## orthorhombic RbGdMgSe3 in Cmcm, no. 63
r²SCAN+rVV10 shifted to the HSE06 gap results
direct absorption onset at α = 1 μm⁻¹: 3.49 eV
calculated absorption edge offset above Eg: 0.21 eV
direct absorption onset at α = 10 μm⁻¹: 3.62 eV
direct absorption coefficient at 589 nm: 0.00 per μm
photovoltaic efficiency limit of a 0.5 μm film from direct optical transitions: 1.3 %

## BaZrSi3O9 in P-6c2
r²SCAN shifted to the HSE06 gap results
direct absorption onset at α = 1 μm⁻¹: 6.61 eV
calculated absorption edge offset above Eg: 0.09 eV
direct absorption onset at α = 10 μm⁻¹: 7.09 eV
direct absorption coefficient at 589 nm: 0.00 per μm
photovoltaic efficiency limit of a 0.5 μm film from direct optical transitions: 0.0 %

## orthorhombic K2HgF4 in Fdd2, no. 43
r²SCAN shifted to the HSE06 gap results
direct absorption onset at α = 1 μm⁻¹: 4.96 eV
calculated absorption edge offset above Eg: 0.60 eV
direct absorption onset at α = 10 μm⁻¹: 5.53 eV
direct absorption coefficient at 589 nm: 0.00 per μm
photovoltaic efficiency limit of a 0.5 μm film from direct optical transitions: 0.0 %

## rhombohedral SrU(BO3)2 in R-3, no. 148
r²SCAN+U shifted to the HSE06 gap results
direct absorption onset at α = 1 μm⁻¹: 4.01 eV
calculated absorption edge offset above Eg: 0.58 eV
direct absorption onset at α = 10 μm⁻¹: 5.86 eV
direct absorption coefficient at 589 nm: 0.00 per μm
photovoltaic efficiency limit of a 0.5 μm film from direct optical transitions: 0.4 %

## Ba(SH)2 in Pnma
r²SCAN shifted to the HSE06 gap results
direct absorption onset at α = 1 μm⁻¹: 4.77 eV
calculated absorption edge offset above Eg: 0.31 eV
direct absorption onset at α = 10 μm⁻¹: 5.23 eV
direct absorption coefficient at 589 nm: 0.00 per μm
photovoltaic efficiency limit of a 0.5 μm film from direct optical transitions: 0.0 %

## triclinic MnV2TeO7 in P-1, no. 2
r²SCAN+U shifted to the HSE06 gap results
direct absorption onset at α = 1 μm⁻¹: 2.84 eV
calculated absorption edge offset above Eg: 0.04 eV
direct absorption onset at α = 10 μm⁻¹: 3.47 eV
direct absorption coefficient at 589 nm: 0.00 per μm
photovoltaic efficiency limit of a 0.5 μm film from direct optical transitions: 6.3 %

## RbSb2F7 in P21/c
r²SCAN+rVV10 shifted to the HSE06 gap results
direct absorption onset at α = 1 μm⁻¹: 5.78 eV
calculated absorption edge offset above Eg: 0.11 eV
direct absorption onset at α = 10 μm⁻¹: 6.22 eV
direct absorption coefficient at 589 nm: 0.00 per μm
photovoltaic efficiency limit of a 0.5 μm film from direct optical transitions: 0.0 %

## KTlHg2F8 in P2/m
r²SCAN shifted to the HSE06 gap results
direct absorption onset at α = 1 μm⁻¹: 3.75 eV
calculated absorption edge offset above Eg: 0.42 eV
direct absorption onset at α = 10 μm⁻¹: 5.00 eV
direct absorption coefficient at 589 nm: 0.00 per μm
photovoltaic efficiency limit of a 0.5 μm film from direct optical transitions: 0.4 %